First-principles data

At the HSE06 + transition-state theory with a kT/h prefactor level, a Si dangling bond (backed by three N) near the interface of SiO2 on Si3N4 (2.0 Å into the amorphous Si3N4 from interface 1, total charge +1, reaction: Si-H → bare Si + H on a nearby anion) (remark: one path at one site in one model; may include a change elsewhere in the stack; not checked against measurements) shows a common logarithm of the zero-point-corrected back-reaction rate in s⁻¹ at 125 °C of 5.7 and a common logarithm of the zero-point-corrected back-reaction rate in s⁻¹ at 400 °C of 8.9. According to r2SCAN, a vacancy of N next to interstitial H in beta-Si3N4 (space group P63/m) (on the N site with 3 Si neighbours at a mean 1.73 Å, net spin 0 μB at charge +2 and 1 μB at charge +1) (remark: one charge is never the lowest (negative U); such energies were too low in their lab check) has a vertical photoluminescence energy for electron capture at charge +2 of 2.19 eV, a vertical electron photoionization energy of the defect in charge state +1 of 4.84 eV, a vertical emission energy for recombination of a valence band hole with the defect in charge state +1 of 0.15 eV and a Franck-Condon photoionization energy for hole release from charge +2 of 2.80 eV. According to r2SCAN, an O atom (bonded to 1 In and 2 Ga; 3.79 Å from the defect) at an O vacancy (charge +2; the missing O was bonded to 2 Ga and 1 Zn; nearest metals Ga at 1.9 Å, Zn at 2.6 Å, Ga at 2.6 Å, Ga at 3.3 Å and Zn at 3.4 Å) in amorphous In-Ga-Zn oxide (In:Ga:Zn = 1:3:2) (remark: not checked against measurements; a learned potential made the glass; without the cell's charged background, about 0.2 eV higher per unit of positive charge; with the core hole its sign may differ) has an initial-state oxygen 1s core-electron binding energy minus its mean value in the film without defects of 0.10 eV and an initial-state O 1s core-level shift (CLS) from the same atom's binding energy in the pristine structure of 0.13 eV. At the DD-r2SCAN level, the point defect Ge_{Cd} in zinc-blende CdTe (lowest-energy configuration for each charge state) (remark: not checked against measurements) shows a one third of the trace of the isotropic elastic dipole tensor, Tr(P)/3, in the 0 charge state (positive if the defect expands the lattice) of 1.8 eV. At the optB88-vdW//rev-vdW-DF2 level, the reaction Rh(EtCp)(CO)2* + O* → Rh(cyclo[C(CHCH3)CHCHCHCH])(CO)2* + OH* on Rh(111) precovered with 7.6 O per nm² (1.57 nm² cell) (remark: the same calculation in rev-vdW-DF2 missed its lab check on clean surfaces' barriers; the layer rearranges into a higher form than its reference, and a lower one may exist; the layer has a lower arrangement that the search missed; the search may have missed a lower arrangement of the layer) shows an E_TS − E_IS, with the reactants adsorbed separately as the initial state of 0.69 eV. At the harmonic transition-state theory on RPBE//rev-vdW-DF2 level, the reaction Ir(C2H4)2(acac)* → Ir(C2H4)2* + acac* on Ir(211) precovered with 7.7 NH per nm² (1.82 nm² cell, acac: acetylacetonate) (remark: the barrier may be far too high, as the path may not begin at the reactant's lowest pose; DFT didn't follow the whole path; may be too fast, as any rise to the separated fragments isn't counted; the reactant is unbound in this method, so this means little) shows a lg(k_fwd/s⁻¹) at 200 °C of -13.2, a lg(k_fwd/s⁻¹) at 300 °C of -9.0 and a lg(k_fwd/s⁻¹) at 400 °C of -6.0. According to HSE06, Sn_{Si}-S_{Si} in diamond cubic Si (space group Fd-3m) (charge +1, spin 1/2, about C3v symmetry, nucleus: Si with 3 Si at 2.34 to 2.35 Å and 1 S at 2.41 Å, with the most spin, mean of 3 alike) (remark: probably depends on the cell's size; the isotropic part lacks core polarization) has an isotropic HFCC of ²⁹Si of -28.4 MHz and an anisotropic ²⁹Si hyperfine constant b (A∥ = a + 2b) of -12.7 MHz. At the r2SCAN level, the point defect Sr_{Ga} in ZnInGaO4 (space group R3m) (ordered approximant, net defect charge -1 e) shows an off-centre shift of strontium relative to the lattice site of 0.07 Å. According to HSE06, the point defect Mo_{i} in luzonite-type Ga3AlAs4 (atomically ordered alloy) (remark: a lower state may be missing; this method missed its lab check) has a q_max (stable charge states) of 2 e and a lower end of the stable charge-state range of 0.00 e. According to ωB97X-D3(BJ), the encounter complex for gas-phase conversion of TiH2Br2 and AlH3 into TiH3Br and AlH2Br by ligand exchange (spin multiplicity 1) has a Ti-Br internuclear distance for the bond broken in going from reactants to products of 2.31 Å, a Ti-Br Mayer bond order (bond broken by the reaction) of 1.19, an Al-H internuclear distance for the bond broken in going from reactants to products of 1.75 Å, an Al-H Mayer bond order (bond broken by the reaction) of 0.42, a separation of the titanium and hydrogen atoms between which the reaction forms a bond of 1.78 Å and a Ti-H MBO (bond formed on reaction) of 0.52. At the transition-state theory on r2SCAN+rVV10 level, a Sb monomer on Cu(110) (remark: this method missed its lab check on barriers) shows a single-path hopping rate in the second most favorable direction at 25 °C of 3.2e-14 s⁻¹, a single-path hopping rate in the second most favorable direction at 100 °C of 4.9e-09 s⁻¹, a single-path hopping rate in the second most favorable direction at 250 °C of 0.0041 s⁻¹ and a single-path hopping rate in the second most favorable direction at 400 °C of 7.7 s⁻¹. According to r2SCAN+rVV10, a shorted capacitor of tetragonal (P4mm) PbZr0.5Ti0.5O3 (001) between Rh(001) electrodes (16 cation planes thick, ending in (Zr,Ti)O2 below and PbO above, ordered alloy, fcc Rh strained to fit the film, single domain, polarized toward the top interface, at the interface that the polarization points away from) (remark: not checked against measurements; the electrode is strained by up to 6.0%) has a number of contacts per unit area between film O and electrode Rh atoms of 12.6 per nm², a shortest O(film)–Rh(electrode) distance of 2.06 Å, an average O–Rh contact length (O in the film, Rh in the electrode) of 2.07 Å, a number of contacts per unit area between film Zr and electrode Rh atoms of 15.7 per nm², a shortest Zr(film)–Rh(electrode) distance of 2.70 Å and an average Zr–Rh contact length (Zr in the film, Rh in the electrode) of 3.23 Å. According to LDA + Kubo-Greenwood on PBEsol geometries, Ge randomly substituted for Al in Al (space group Fm-3m) (c = 25.0/100 per lattice site, no phonons, direction-averaged) has an electrical resistivity in the T → 0 limit of 11.4 uOhm cm and a ρ_res/c (c = defect concentration) of 0.46 μΩ cm per % of sites. At the HSE06 level, the point defect Cr_{i} in zinc-blende SiGe (an ordered alloy, charge +1, spin 5/2, about Td symmetry, nucleus: Si with 4 Ge at 2.40 Å, 4.62 Å from the atom with the most spin, mean of 12 alike) shows a Voronoi atomic spin population ρ of 0.007 electrons, a s-orbital spin population in the atom's PAW sphere of 0.001 electrons, a l = 1 component of the spin population in the atom's PAW sphere of 0.001 electrons and a d-orbital spin population in the atom's PAW sphere of 0.001 electrons. At the one-shot HSE06 on r2SCAN+rVV10 orbitals and geometries level, a free-standing (110) film of 10 cation layers cut from zinc blende (F-43m) ZnO (indices based on a 4.5 × 4.5 × 4.5 Å unit cell, 2×2 supercell, coverage of 6 H2O per 58 Å² on each side) (remark: not checked against measurements) shows a formation energy from bulk wurtzite (P63mc) and free H2O molecules at 0 K of -76.8 meV per cation and an energy of the parent crystal relative to bulk wurtzite (P63mc) of 22.6 meV per cation. At the HISS level, H_{i}-As_{C} in C (space group Fd-3m) (N↑ − N↓ equivalent to 0 μB at q = +2 and 1 μB at q = +1) (remark: the pair isn't bound at some charges; such values missed their lab check) shows a full width at half maximum of the emission band at 0 K for electron capture at charge +2 of 1.16 eV and an emission FWHM at 0 K for hole capture in charge state +1 of 0.25 eV.